crystal	space group	system	theory	remark	result
tantalum pentoxide	Pbam	holes in the valence band	r²SCAN with spin–orbit coupling	The holes are so heavy that they may hop rather than move in bands, which the calculation assumes	Seebeck coefficient at 300 K (doping 1e+18 per cm³) 722 μV/K; Seebeck coefficient at 300 K (doping 1e+19 per cm³) 524 μV/K; Seebeck coefficient at 300 K (doping 1e+20 per cm³) 328 μV/K; Seebeck coefficient at 300 K (doping 1e+21 per cm³) 145 μV/K
tantalum trisulfide	P2₁/m	300 K	r²SCAN+rVV10	-	median speed (heat carriers along the best direction) 2.5 km/s; median lifetime (heat carriers along the best direction) 29 ps